First-principles data

Formula, Space group, Theory, Remark, B/G ratio, Longitudinal speed of sound [km s⁻¹], Transverse speed of sound [km s⁻¹], Average speed of sound [km s⁻¹], Debye characteristic temperature [K], "κ_L,min [W/(m·K)]"
hexagonal Zr10Al3Sb3, "P-62m, no. 189", r²SCAN, "metallic, and in good metals electrons carry most of the heat", 1.77, 5.52, 3.13, 3.48, 372, 0.84
orthorhombic MnAgZn3, "Cmcm, no. 63", r²SCAN, "metallic, and in good metals electrons carry most of the heat", 1.87, 4.61, 2.58, 2.87, 348, 0.90
monoclinic Ca4Cu2Zn3, "C2/m, no. 12", r²SCAN, "metallic, and in good metals electrons carry most of the heat", 2.09, 4.05, 2.19, 2.44, 254, 0.57
monoclinic Mg2Se3O8, "C2/c, no. 15", r²SCAN, -, 1.48, 4.68, 2.79, 3.09, 378, 0.96
orthorhombic La2SbTe, "Pmmn, no. 59", r2SCAN+rVV10, "metallic, and in good metals electrons carry most of the heat", 1.86, 3.98, 2.23, 2.48, 227, 0.44
Sr2FeScAsO3, P4/nmm, r²SCAN, -, 1.68, 5.67, 3.27, 3.63, 425, 1.1
orthorhombic Al4As2O9, "Pbam, no. 55", r²SCAN, -, 1.52, 7.65, 4.53, 5.01, 666, 1.8
monoclinic Y2NiAlO6, "P21/c, no. 14", r2SCAN+U, -, 2.02, 7.42, 4.05, 4.52, 615, 1.8
rhombohedral CoSi(BO3)2, "R-3, no. 148", r2SCAN+U, -, 1.79, 9.15, 5.18, 5.76, 849, 2.7
monoclinic Ti3VMo, "P21/m, no. 11", r²SCAN, "metallic, and in good metals electrons carry most of the heat", 2.44, 5.75, 2.96, 3.32, 390, 1.0
monoclinic Li5TaO5, "C2/m, no. 12", r²SCAN, -, 1.47, 6.76, 4.04, 4.47, 624, 1.8
tetragonal Ba2CuZnO4, "P4/mmm, no. 123", r²SCAN, -, 2.81, 4.43, 2.18, 2.44, 280, 0.73
hexagonal CaZr3N4, "P63/mmc, no. 194", r²SCAN, "metallic, and in good metals electrons carry most of the heat", 1.49, 8.12, 4.84, 5.36, 685, 1.8
Bi2ZnF8, C2/m, r²SCAN, -, 2.90, 3.92, 1.90, 2.14, 262, 0.72
monoclinic InF2, "C2/c, no. 15", r²SCAN, -, 1.45, 3.21, 1.92, 2.13, 249, 0.61
tetragonal HoOCl (holmium oxychloride), "P4/nmm, no. 129", r²SCAN, -, 2.04, 4.25, 2.31, 2.58, 302, 0.76
tetragonal Pd4Au3Sn, "I4/mmm, no. 139", r²SCAN, "metallic, and in good metals electrons carry most of the heat", 4.32, 3.85, 1.62, 1.83, 214, 0.61
trigonal Ba3ZnNb2O9 (barium zinc niobate), "P-3m1, no. 164", r²SCAN, -, 2.06, 6.13, 3.32, 3.71, 461, 1.2
monoclinic K2Na2Eu4Ta2O13, "C2/c, no. 15", r²SCAN, -, 1.97, 4.87, 2.68, 2.99, 362, 0.94
MnFeRh4Al2, P4/mmm, r²SCAN, "metallic, and in good metals electrons carry most of the heat", 1.83, 6.38, 3.59, 3.99, 500, 1.3
tetragonal SrNiRhSn2, "P4/nmm, no. 129", r²SCAN, "metallic, and in good metals electrons carry most of the heat", 2.16, 4.35, 2.33, 2.60, 279, 0.65
orthorhombic YCrO3 (yttrium chromite), "Pnma, no. 62", r2SCAN+U, -, 1.95, 7.79, 4.30, 4.79, 643, 1.8
Mg3Ni4Sn2, P-3m1, r²SCAN, "metallic, and in good metals electrons carry most of the heat", 2.24, 5.08, 2.69, 3.00, 364, 0.96
Rb2USi4O12, P-1, r²SCAN, -, 1.59, 4.00, 2.34, 2.60, 309, 0.77